trigonal PbSi3C2Ge2 in P3m1 by DFT-PBEsol -> DOS near EF (about ±0.2 eV) 0.209 states/eV per atom
monoclinic ordered W0.25Mo0.75 in P2/m by DFT-PBE -> DOS near EF (about ±0.2 eV) 0.569 states/eV per atom, mean carrier speed at the Fermi energy 7.107 10⁵ m/s
orthorhombic Fe2SiP in Pmc2_1, alternating spin-up and spin-down (100) planes by DFT-r2SCAN -> DOS near EF (about ±0.2 eV) 0.790 states/eV per atom, degree of spin polarisation around EF -1.79 %, largest atomic spin magnetic moment 1.325 μB
hexagonal WSbBr in P-6m2 by PBE+D3(BJ) -> DOS near EF (about ±0.2 eV) 0.758 states/eV per atom